Computed values

Zn<sub>2</sub>V<sub>5</sub>Hf<sub>3</sub> [Amm2] by PBEsol → average volume per atom 15.7 Å³ per atom
NbMoC2 [P-6m2] by HSE06 → average DOS within approximately ±0.2 eV of the Fermi level 0.381 states/eV per atom, average Fermi velocity 4.512 10⁵ m/s, Hill shear modulus 178.8 GPa, Young's modulus (Voigt–Reuss–Hill average) 456.1 GPa, C<sub>11</sub> 554.6 GPa, C<sub>12</sub> 248.0 GPa
ZnSnO<sub>2</sub> [P2<sub>1</sub>/m] by MACE-MPA-0+D3(BJ) (machine-learned potential) → ΔH<sub>f</sub> -1.38 eV atom⁻¹
antifluorite Mg<sub>2</sub>Ge, under uniaxial strain of +2% in the [001] direction by HSE06 → D<sub>calc</sub> 3.072 g/cm³, mean NN distance 2.772 Å, shortest Mg–X distance (X in the first shell) 2.772 Å, longest Mg–neighbour distance in the first coordination sphere 2.772 Å, mean lateral strain ε<sub>lat</sub> -0.392 %; vs lab value: unstrained Mg2Ge (cubic, Fm-3m): density 3.09 g/cm³
TaWNb2S8 [P3m1] by PBEsol (remark: doubtful: it includes the strain energy of another functional's geometry) → ΔH<sub>f</sub> -1.11 eV atom⁻¹
In<sub>4</sub>PAsSb<sub>2</sub> [I-42m] by PET-OMat-S (machine-learned potential) → ΔH<sub>f</sub> -0.14 eV atom⁻¹
NiFeAs [P-62m] by WC (remark: not the ground state) → total magnetic moment per atom 0.48 μ_B/atom
PdInSn [R3m] by SevenNet-0 (machine-learned potential) → ΔH<sub>f</sub> -0.28 eV atom⁻¹